{"formula": "2D NbOI₂ (monolayer, NbOI₂ prototype)", "case": "at +2% biaxial strain, relaxed from a polar start", "xc": "PBEsol", "remark": "not checked against measurements", "2D stress along the metal-oxygen chain axis (positive if tensile) [N/m]": 1.67, "2D stress along the halogen-bridged axis (positive if tensile) [N/m]": 1.37}
{"formula": "single-layer NbOCl₂ with the NbOI₂-type structure", "case": "at +4% strain along the metal-oxygen chain axis with the other axis held, relaxed from a polar start", "xc": "LDA", "remark": "not checked against measurements", "2D stress along the metal-oxygen chain axis (positive if tensile) [N/m]": 3.77, "2D stress along the halogen-bridged axis (positive if tensile) [N/m]": 0.28}
{"formula": "single-layer NbOBr₂ with the NbOI₂-type structure", "case": "at +4% strain along the halogen-bridged axis with the other axis held, relaxed from a polar start", "xc": "r²SCAN", "remark": "not checked against measurements", "2D stress along the metal-oxygen chain axis (positive if tensile) [N/m]": 0.23, "2D stress along the halogen-bridged axis (positive if tensile) [N/m]": 2.62}